Calculated properties

formula & space group & system & theory & remark & surface energy [J/m2] \\
\hline
α-yttrium sulfofluoride & - & (100) face, 3.7 Å thick & DFT-PBEsol & - & 0.53 \\
Ti5Co6Cu & Immm & (001) face, 18.1 Å thick & DFT (r2SCAN) & - & 2.31 \\
RhPd4Zn5 & P4/mmm & (101) face, 8.9 Å thick & PET-OMAD-S (machine-learned potential) & - & 1.87 \\
MgB4 & Pnma & (001) surface, 7.4 Å film & DFT-PBEsol & - & 2.42 \\
ScNiP & Pnma & (100) face, 9.4 Å thick & DFT (LDA) & doubtful: it includes the strain energy of another functional's geometry & 2.41 \\
Ti4GeC2Bi & P-6m2 & (11-20) face, 6.3 Å thick & DFT (r2SCAN) & - & 1.80 \\
V2RhPt3 & Pmm2 & (110) surface, 6.6 Å film & DFT-PBEsol & - & 2.32 \\
MgY2Sc & P4mm & (110) face, 14.9 Å thick & DFT (LDA) & doubtful: it includes the strain energy of another functional's geometry & 1.05 \\
MgSc3In2 & P-3m1 & (10-10) face, 12.9 Å thick & DFT (LDA) & doubtful: it includes the strain energy of another functional's geometry & 1.38 \\
Cs4RuO4 & C2/m & (010) face, 13.2 Å thick & DFT-PBEsol & - & 0.41 \\
Sr2TaO4 & I4/mmm & (100) face, 8.0 Å thick & r2SCAN+D3(BJ)-ATM & - & 1.14 \\
Sr2AuBi & Fm-3m & (110) surface, 13.9 Å film & PET-OMAD-S (machine-learned potential) & - & 0.49 \\